Computed values

Compound; Case; Method; Remark; Impurity segregation energy with respect to the substitutional position in bulk Ru (negative = attractive) [eV]
niobium at the (112̄3)[11̄00] symmetric tilt grain boundary in hcp ruthenium; substituting for Ru 0.6 Å from the boundary plane, one solute atom per 0.83 nm²; r2SCAN; this method missed its lab check; -0.63